Crystal  Space group  Case  Method  Vacuum work function [eV]
Cu2InO4 (copper indium oxide)  #88  (211) face, terminated by Cu over O  DFT-r2SCAN  5.57
Sn5Te6 (tin telluride)  #166  (10-11) face, terminated by Te over Te, Sn and Te  r2SCAN+rVV10  4.88
YNiGe (yttrium nickel germanide)  #62  (001) face, terminated by Y over NiGe  DFT-r2SCAN  2.04
(0001)-oriented Mo3Te2Se2S2 surface  #156  terminated by Se over Mo, Se and Te  r2SCAN+rVV10  4.69
SrFeCoGe2  I-4m2  (103) surface, ending in Fe over Ge  DFT-r2SCAN  3.56
(100)-oriented Heusler Ni2MnIn surface  -  terminated by half a layer of Ni over MnIn  DFT-r2SCAN  4.01
Ru2FeSi (ruthenium iron silicide)  #225  (111) face, terminated by Si over Ru  DFT-r2SCAN  5.21
(101)-oriented Al2CS surface  #122  terminated by half a layer of S over Al  DFT-r2SCAN  5.06